Calculated properties

[HSEsol] Ca8Y7Bi8SnSe32 in C2/m: calculated bandgap = 0.42 eV